Computed values

r2SCAN predicts that MgCdZn2O4 (space group R3m) (+2% biaxial strain in the (11-20) plane) has a computed band gap of 0.70 eV.

LAK predicts that Cd3N2 (cadmium nitride) (space group R-3c) has a computed band gap of 0.00 eV.

r2SCAN predicts that Ti2MnIr2CoAl2 (space group P-4m2) (remark: doubtful) has a computed band gap of 0.00 eV.

LDA gives NaLi3O4 (space group P-1) (P-1 configuration, 56% heteroatomic pairs) (remark: doubtful: the cells may differ in a second way, such as a distortion that only some of them made, so their differences needn't come from the stated change) a computed band gap of 2.17 eV.